DFT results

crystal  space group  case  method  mean atomic volume [A^3/atom]
trigonal AlGa2PSb2  P3m1  +1% (10-10) biaxial strain  HISS  26
trigonal In3NAs2  P3m1  -  r2SCAN+D3(BJ)+SOC  23